Computed values

With PET-OMAD-S (machine-learned potential), we obtain for Al₂Co₂CuHfIr₂ [P-4m2] (+1.5% biaxial strain in the (001) plane) a volume of 13.4 Å³ per atom.
With DFT-r2SCAN, we obtain for Co₂CuIr₂Ru₂ [Pm] a density of states within about 0.4 eV of the Fermi level of 0.952 states/eV per atom, a spin polarisation near the Fermi level of -16.38 % and a largest spin moment on one atom of 2.069 μB.
Calculations on Cl₆Mg₂Pb [P-31m] with TM yield an electron effective mass of 0.91 electron masses.
With DFT-HSE06, we obtain for Al₃CoCu₈Ti₄ [P4/mmm] (at 4 GPa) (remark: doubtful: the cell isn't fully relaxed) a calculated band gap of 0.00 eV.